SOGGA run on Ga2Pt2LaSr (space group P-3m1, trigonal) finished: average DOS within approximately ±0.2 eV of the Fermi level = 0.597 states/eV per atom
r2SCAN run on Mg2ZnCdTe4 (space group Pm) finished: ΔE_f = -0.80 eV/atom
r2SCAN run on InSbF6 (space group C2/m) finished: atomic volume = 17.9 A^3/atom
PET-OMat-S (machine-learned potential) run on CoPS (space group Pmn21) finished: lowest ω_opt(Γ) (< 0 if imaginary) = 190.9 cm-1
PBEsol run on alpha-Ti (space group P63/mmc), +2.4% biaxial strain in the (10-10) plane, other dimensions held (remark: without LO-TO splitting) finished: highest-frequency Γ mode without LO–TO splitting = 149 cm-1
PBEsol run on Sn3S2Se (space group Immm, orthorhombic) (remark: without LO-TO splitting) finished: highest-frequency Γ mode without LO–TO splitting = 192 cm-1
PBEsol run on Cu6PdGe (space group P-6m2, hexagonal) finished: ΔE_f = -0.07 eV/atom
r2SCAN0 run on NaAg2AlF6 (space group R-3) finished: atomic volume = 12.2 A^3/atom
HSE06 run on In2GaLaO6 (space group R-3, rhombohedral) finished: ΔE_f = -2.11 eV/atom
PBEsol run on AlBN2 (space group P3m1, trigonal) finished: calculated bandgap = 4.04 eV
HSE06+D3(BJ) run on VZrBr6 (space group P-31m, trigonal) finished: G_Hill = 9.42 GPa, Young's modulus (Voigt–Reuss–Hill average) = 23.69 GPa, elastic modulus C11 = 28.08 GPa, elastic modulus C12 = 6.67 GPa, elastic modulus C13 = 4.29 GPa, elastic modulus C33 = 70.04 GPa
r2SCAN-L run on Cd2Hg2SnS5 (space group Imm2, orthorhombic) finished: atomic volume = 27.6 A^3/atom